Q: What does PBEsol + Landauer transport give for the Σ9 (114)[1-10] symmetric tilt grain boundary in rock-salt ZrN (remark: the same calculation in r2SCAN missed its lab check on pure metals' clean boundaries; its magnetic state is unsure)?
A: The specific resistance for spin-up electrons is 5.01 fΩ m² and the RA_↓ is 5.14 fΩ m².

Q: What does GGA-PBEsol give for the Al adatom on Al/Cu-terminated θ-CuAl2(101) (top atoms shifted to the lowest form found in the cut's own cell) (remark: the same calculation in r2SCAN missed its lab check on pure metals' adatoms; this form of the face wouldn't be stable in equilibrium; the path runs obliquely to this direction)?
A: The migration barrier parallel to [-1-11] is 0.62 eV, the effective diffusion barrier along [-1-11], formation energy plus migration barrier, stoichiometric crystal at 300 °C is 1.20 eV, the migration barrier perpendicular to [-1-11] is 0.62 eV and the Q⊥ (E_f + Em) for diffusion perpendicular to [-1-11], stoichiometric crystal at 300 °C is 1.20 eV.

Q: What does PBE0-D3(BJ)//ωB97X-D3(BJ) give for gaseous TeO2Cl2 (name: dichlorodioxotellurium) (remark: not checked against measurements)?
A: The first vertical ionization energy is 11.52 eV, the adiabatic ionization potential is 10.97 eV, the vertical EA is 2.32 eV and the anion VDE is 5.15 eV.

Task: estimate the ωB97X-D3(BJ) result for gaseous Pd(CO)3⁻ (doublet, anion of: tricarbonylpalladium).
Answer: Pd–C interatomic distance (central atom to ligand) 1.935 Å and C–Pd–C interatomic angle 120 deg

Task: estimate the ωB97M-V//ωB97X-D3(BJ) result for gaseous GaCl2(SMe2) (name: dichloro(dimethyl sulfide)gallium) (remark: not checked against measurements).
Answer: adiabatic ionization potential 6.47 eV

Q: What does r²SCAN-D4//ωB97X-D3(BJ) give for the gas-phase abstraction Rh(EtCp)(chd) + H → Rh(cyclo[C(CH2CH2)CHCHCHCH])(chd) + H2 (chd: 1,3-cyclohexadiene) (remark: the same calculation in ωB97M-V missed its lab check on activation energies)?
A: The enthalpy of activation at 298 K (doublet pathway, from separated reactants) is 8.3 kJ mol⁻¹.

Q: What does B3LYP-D4/C-PCM with no outer waters give for [Al(HO2)3(H2O)3] in water (octahedral, singlet, ligand bound by 3 O, protonated at O ×3; ligand, in any protonation state: peroxide)?
A: The length of the O–H bond to the most positive H atom is 0.971 Å, the zero-point vibrational energy is 338.5 kJ mol⁻¹ and the Al coordination number is 6.

Q: What does detailed balance with unit sticking on r²SCAN+rVV10//rev-vdW-DF2 give for c-CH2CH2CH2CHCH on Al3Sc(111) with mixed Al/Sc termination (remark: the same calculation in rev-vdW-DF2 missed its lab check on binding energies)?
A: The log₁₀ of the desorption rate coefficient in s⁻¹ at 200 °C is 8.0, the log₁₀ of the desorption rate coefficient in s⁻¹ at 300 °C is 9.6 and the log₁₀ of the desorption rate coefficient in s⁻¹ at 400 °C is 10.8.

Task: estimate the LAK on r²SCAN geometries result for a Zn atom (bonded to 4 O at 1.94 to 2.04 Å) in amorphous oxide with a metal composition of In:Ga:Zn = 1:3:2 (defect-free, quenched sample 5) (remark: such values missed their lab check; a learned potential made the glass).
Answer: C_Q (e²qQ/h) of ⁶⁷Zn 32.3 MHz

Q: What does r²SCAN give for wurtzite-type Al0.67Sc0.33N with gallium substituted on 8.33% of the cation sites ((0001) film at -3% biaxial strain, one quasi-random Al28Sc16Ga4N48 cell, uniform polarization reversal through the layered hexagonal structure)?
A: The ferroelectric polarization Ps along c, half of the total reversal 2P_s is 129.6 μC/cm2.

Q: What does PBEsol on r²SCAN geometries give for a single interstitial Ir atom in a-MoN (relaxed from the largest voids, mean over sites) (remark: not checked against measurements; a learned potential made the glass)?
A: The insertion energy relative to bulk Ir is 0.94 eV.

Task: estimate the RPA@PBEsol//r²SCAN+rVV10 result for pyridine on clean Cu(111) (coverage 1.14 per nm², intact) (remark: this method missed its lab check).
Answer: adsorption energy (negative if bound) -0.71 eV

Task: estimate the r²SCAN result for the antiphase domain boundary on (110) in cubic GaAs (F-43m, no. 216) (after sliding sideways from the ideal structure, under 2% tensile biaxial strain in the plane).
Answer: excess volume per unit fault area, ΔV/A 0.045 Å

Q: What does r²SCAN+rVV10 give for polar orthorhombic (Pca21) HfO2 with uncompensated vacancies on 1.56% of the O sites ((111) film at -2% biaxial strain, Hf32O63 cell, single domain, axis 1 the long one and 3 along the polarization as counted from fluorite) (remark: not checked against measurements)?
A: The elastic constant C11 is 457 GPa, the elastic constant C22 is 428 GPa, the elastic constant C33 is 393 GPa, the elastic constant C23 is 142 GPa, the elastic constant C13 is 143 GPa and the elastic constant C12 is 191 GPa.

Q: What does r²SCAN + T-matrix and Boltzmann transport give for an O substitutional in diamond cubic Si (Fd-3m, no. 227) (neutral, O relaxed off the site, like an interstitial beside a vacancy, 1e20 defects/cm³) (remark: this method missed its lab check)?
A: The lattice thermal conductivity κL at 300 K in the mass-only approximation for defect scattering is 153 W/(m K) and the lattice thermal conductivity at 300 K with defect scattering from force-constant changes only is 50.4 W/(m K).

Q: What does ωB97M-V//r²SCAN+rVV10 with a CCSD(T) cluster correction give for the reaction O-H* + Ge2H6 → O-GeH3* + GeH4 on methylated a-SiO2 slab modeling SiOCH, bearing 2.8 Si-CH3 groups and 1.4 OH groups per nm² (1.45 nm² cell) (remark: not checked against measurements; one patch of a glass that a learned potential made; the slab may have a lower form)?
A: The E(adsorbed products) − E(separated reactants) is -0.50 eV, the reaction energy between isolated reactants and isolated products is -0.14 eV and the product desorption energy is 0.37 eV.

Task: estimate the harmonic transition-state theory on RPBE//rev-vdW-DF2 result for the reaction AlH(N(CH3)2)* → AlH* + N(CH3)2* on Al-terminated γ-TiAl(110).
Answer: log10 of the rate constant of the forward reaction in s⁻¹ at 200 °C 6.1, log10 of the rate constant of the forward reaction in s⁻¹ at 300 °C 7.3, log10 of the rate constant of the forward reaction in s⁻¹ at 400 °C 8.2 and log10 of the reverse rate coefficient in s⁻¹ per surface site at 300 °C, for unit coverages of the reacting species 9.6

Q: What does r²SCAN+rVV10 give for the reaction AlI* + F* + HI(g) → AlI2* + HF(g) at a top Al atom (originally bonded to 5 F) on amorphous-state AlF3 (1.39 nm² cell) (remark: not checked against measurements; one site of one small amorphous model)?
A: The energy change on ligand uptake is 0.70 eV.

Q: What does r²SCAN give for a Zr atom (bonded to 5 O at 1.97 to 2.20 Å; 3.4 Å into the amorphous ZrO2 from the electrode's outer plane) in a stack of non-crystalline ZrO2 confined between the (001) faces of two TiN electrodes (remark: one small model of the interface; the stack has a lower, rebuilt form)?
A: The Bader charge on Zr in the ground state is 2.62 e and the electron accumulation on the atom upon its core ionization, counted over bands within approx. 1 eV of the Fermi level is 0.79.

Task: estimate the harmonic transition-state theory on RPBE//rev-vdW-DF2 result for the reaction CCHCH2CCCH2CH2CHO* + O* → CCHCH2CCCH2CH2CO* + OH* on the Ru(0001) surface (remark: a lower path, on which other bonds change too, may exist).
Answer: log10 of the forward rate constant in s⁻¹ at 200 °C, per site at unit coverages -2.2, log10 of the forward rate constant in s⁻¹ at 300 °C, per site at unit coverages 0.5, log10 of the forward rate constant in s⁻¹ at 400 °C, per site at unit coverages 2.4 and log10 of the reverse rate coefficient in s⁻¹ per surface site at 300 °C, for unit coverages of the reacting species 0.3

Task: estimate the PBEsol on r²SCAN+rVV10 geometries result for an La_Hf–V_O pair at the 180° domain wall lying in the (010) plane of the polar o-phase (Pca2₁) of Hf0.5Zr0.5O2 (with the tetragonal pattern reversed and the polar layers in register, which is locally Pbca, cations ordered in planes that alternate along c, charge +1, defect at (0, 0, 0) and (-0.25, -0.25, 0.25) of the non-polar parent's cell, 3-fold O site, one defect per 53 Å² of wall) (remark: not checked against measurements; uncorrected for its images' field, which can attract the wall; the defect changes its form as the wall passes).
Answer: absolute difference in defect energy between the two domains 0.001 eV

Q: What does r²SCAN give for an In atom (bonded to 6 O; 3.55 Å from the defect) at an O vacancy (charge 0; the missing O was bonded to 2 In and 1 Ga; nearest metals In at 1.5 Å, In at 1.8 Å, Ga at 1.9 Å, Ga at 3.5 Å and In at 3.6 Å) in amorphous ternary oxide containing indium and gallium in a mole ratio of 2 to 1 (remark: such values missed their lab check, which had only other elements; a learned potential made the glass)?
A: The ¹¹⁵In C_Q is -188 MHz and the η (EFG) is 0.78.

Q: What does PBEsol on r²SCAN geometries give for Pb solute atom at an W lattice site, coherent TB on (112), in cubic W (Im-3m, no. 229) (remark: not checked against measurements)?
A: The E_seg at the site nearest the fault plane, negative for binding is -0.336 eV and the E_seg at the most stable site near the fault, negative for binding is -0.521 eV.

Task: estimate the HSE06-D3(BJ)//r²SCAN+rVV10 result for the reaction AlMe3 → AlMe2* + Me* (AlMe3 = trimethylaluminium) at a full inhibitor layer of acetic acid (bound by AcOH + OH* → C2H3O2* + H2O; 5.4 per nm²), less one molecule per cell, on amorphous Al2O3 with 7.2 OH per nm² (1.11 nm² cell) (remark: not checked against measurements; one patch of a glass that a learned potential made; other bonds change too; the reference layer relaxed to a lower form; the slab has a lower form).
Answer: E(adsorbed products) − E(separated reactants) 0.19 eV

Q: What does HSE06+D3(BJ)//r²SCAN+rVV10 give for a 6-atom Ta cluster on monolayer WSe2 (lowest form found, unreacted with the surface) (remark: the same calculation in r2SCAN+rVV10 missed its lab check; rests on an intact structure that is metastable against reacting with the surface)?
A: The energy gain per atom on clustering of isolated adatoms (positive if clustering is favourable) is 3.33 eV and the binding energy relative to separate adsorbed clusters of 4 and 2 atoms (positive if bound) is 6.59 eV.

Task: estimate the r²SCAN result for a Zn atom (neighbours O at 1.93, 1.94 and 2.05 Å; H at 1.66 Å; nearest metal Zn at 2.92 Å; 1.66 Å from the defect) at interstitial H (charge -1; as H on metal; nearest metals Zn at 1.7 Å, In at 2.0 Å, In at 2.6 Å, Zn at 3.0 Å and Ga at 3.1 Å) in amorphous oxide with a metal composition of In:Ga:Zn = 5:1:6 (remark: not checked against measurements; a learned potential made the glass; usually not the lowest form at this charge; without the cell's charged background, about 0.2 eV higher per unit of positive charge; with the core hole its sign may differ).
Answer: Zn 1s binding energy shift in the initial-state approximation, relative to the Zn mean in the pristine film 0.49 eV and Zn 1s BE shift (initial state only, same atom, defective minus pristine) 0.32 eV

Task: estimate the HSE06-D3(BJ)//r²SCAN+rVV10 with a CCSD(T) cluster correction result for the etch step (*Ge)GeCl3 → *GeCl + GeCl2(g) (GeCl2 leaving; once the site has reacted with 2 HCl) on Cl-terminated Ge(100)-(2×1), one Cl per dimer atom (1.28 nm² cell) (remark: not checked against measurements; includes the strain of a crowded layer).
Answer: energy of reaction to the adsorbed products, desorption energy not included 0.15 eV

Q: What does transition-state theory on rev-vdW-DF2//r²SCAN+rVV10 give for the reaction Mo(PhEt)2 → C16H19Mo* + H* (by C-H scission; Mo(PhEt)2 = bis(ethylbenzene)molybdenum) at a full inhibitor layer of bis(dimethylamino)dimethylsilane (bound by SiMe2(NMe2)2 → SiC6H17N2* + ½ H2; 2.0 per nm²) on clean (110) surface of molybdenum (1.54 nm² cell, gas at 10 Pa) (remark: not checked against measurements; a structure isn't fully relaxed; assumes that the H is carried off; the inhibitors move aside, over an unknown barrier; with estimated vibrations)?
A: The log10 of the net rate per site in s⁻¹ at 150 °C, ignoring competing reactions is -8.3, the log10 of the net rate per site in s⁻¹ at 250 °C, ignoring competing reactions is -7.1 and the log10 of the net rate per site in s⁻¹ at 350 °C, ignoring competing reactions is -6.3.

Task: estimate the ωB97M-V/C-PCM//B3LYP-D4 result for Si–Br cleavage through HF-assisted water attack on SiH3-Br in aqueous solution (3 further explicit waters, etchant at 1 mol/L, associative path) (remark: this method missed its lab check; rough, as its top isn't a saddle).
Answer: Gibbs energy of activation at 25 °C taken as the largest increase from the reactants or any preceding minimum on or off the reaction path 41.8 kJ mol⁻¹ and log10(k_Eyring/s⁻¹) per bond at 25 °C with 1 mol/L etchant 5.5

Q: What does r²SCAN+rVV10 give for one antimony atom on free-standing graphene with a six-atom hole (one ring) whose 6 rim atoms each carry one fluorine atom (where it lands) (remark: this method missed its lab check)?
A: The normal distance to the central plane of the 2D layer is 4.06 Å.

Task: estimate the HSE result for H in an interstitial position in cubic C (Fd-3m, no. 227) (net spin 0 μB at charge +1 and 1 μB at charge 0).
Answer: donor level (0/+) above Ev 1.54 eV and donor level (0/+) below Ec 3.75 eV

Task: estimate the ωB97M-V//ωB97X-D3(BJ) result for the gas-phase dissociative electron attachment e⁻ + AsF2Cl → AsFCl + F⁻ (remark: not checked against measurements).
Answer: thermodynamic threshold energy at 0 K 1.40 eV